Calculated properties

Crystal & Symmetry & Case & lab value & Theory & Refractive index at 589 nm including excitonic effects \\
\hline
tetragonal MgZnS$_2$ & P-4m2 & -0.75% biaxial strain in the (001) plane & - & G0W0+BSE & 2.262 \\
SnF4 & C2/c & - & - & HSE06+BSE & 1.683 \\
hexagonal GdLuO$_3$ & P6$_3$/mmc & on the lattice of GdScO3 & - & HSE06+BSE & 2.005 \\
chalcopyrite BeCN$_2$ & - & - & - & HSE06+BSE & 2.170 \\
orthorhombic Ga$_2$O$_2$ClBr & Pmm2 & - & - & G0W0+BSE & 1.893 \\
Mg2Cd2ZnSe5 & P1 & on the lattice of Mg2Cd2ZnS5 & - & HSE06+BSE & 2.705 \\
orthorhombic Al$_3$N$_2$As & Cmc2$_1$ & +0.75% biaxial strain in the (001) plane & - & HSE06+BSE & 2.926 \\
wurtzite MgTe & P6$_3$mc & +3.6% shear strain between [1-100] and [11-20] & - & HSE06+BSE & 2.747 \\
C & C2/m & - & C (diamond, Fd-3m): refractive index = 2.419 (at 589 nm, yellow light) & HSE06+BSE & 2.455 \\
HgI & I4/mmm & - & - & G0W0+BSE & 3.153 \\
tetragonal GeSe$_2$ & I-42d & +1.6% biaxial strain in the (001) plane & unstrained GeSe2 (phase not stated): refractive index = 3.32 (at 589 nm, greatest principal value) & G0W0+BSE & 2.666 \\
tetragonal CsLi$_2$Br$_3$ & P-4m2 & - & - & HSE06+BSE & 1.907 \\
CaIrO3-type Al2O3 & Cmcm & - & Al2O3 (corundum, R-3c): refractive index = 1.765 (at 589.3 nm, average over directions) & HSE06+BSE & 1.849 \\
tetragonal CdTiO$_3$ & I4/mcm & - & - & HSE06+BSE & 2.668 \\
cubic perovskite CsMgF$_3$ & - & started as P4/mbm & - & HSE06+BSE & 1.633 \\
tetragonal NaAlSe$_2$ & I-42d & -0.8% uniaxial strain along [110] & - & HSE06+BSE & 2.442 \\
trigonal InSiO$_3$ & P-31m & -2% uniaxial strain along [1-100] & - & G0W0+BSE & 1.908 \\
CdHfO3 & R-3 & on the lattice of CaHfO3 & - & HSE06+BSE & 2.192 \\
monoclinic La$_2$Zr$_2$O$_7$ & C2/m & +3% biaxial strain in the (001) plane & - & HSE06+BSE & 1.991 \\
AlN & - & +2.25% shear strain between [11-20] and [1-100] & unstrained AlN (wurtzite, P63mc): refractive index = 2.25 (at 400 nm) & HSE06+BSE & 2.211 \\
MgSb2O6 & P-31m & - & MgSb2O6 (bystromite, P42/mnm): refractive index = 1.885 (at 589 nm) & G0W0+BSE & 1.892 \\
trigonal Pb$_3$SrTa$_2$O$_9$ & P-3m1 & on the lattice of Ba3SrTa2O9 & - & HSE06+BSE & 2.421 \\
tetragonal Li$_2$BeSnSe$_4$ & I-4 & - & - & HSE06+BSE & 2.778 \\
orthorhombic BeSiN$_2$ & Pna2$_1$ & +1.5% biaxial strain in the (001) plane & - & HSE06+BSE & 2.150 \\